Computed values

## SiO2 on (001) silicon (model 3), O dangling bond (backed by one Si) with Cl in place of the O (charge 0; 5.5 Å into the amorphous SiO2 from the interface; nearest its centre are Cl at 0.0 Å, Si at 2.0 Å and O at 2.9 Å) in a stack
PBEsol on HSE06 geometries results
remark: atoms' shifts narrowly missed their lab check; one small model of the interface
defect-induced initial-state ΔE_B(Si 2p) for one atom at a distance of 3.9 Å from the defect center: -0.20 eV
defect-induced initial-state ΔE_B(O 1s) for one atom at a distance of 3.9 Å from the defect center: 0.00 eV
defect-induced initial-state ΔE_B(O 1s) for one atom at a distance of 4.0 Å from the defect center: 0.05 eV

## Ni_4/CH3–Si(111) (one CH3 on each top-layer Si atom), lowest form found, unreacted with the surface
rev-vdW-DF2 results
remark: the same calculation in r2SCAN+rVV10 missed its lab check; an atom lies within the surface; may include a change of the surface itself; the lowest form lies wholly beneath the top layer; the flat form isn't level
single-atom removal energy, referenced to an isolated adatom on the surface: 0.63 eV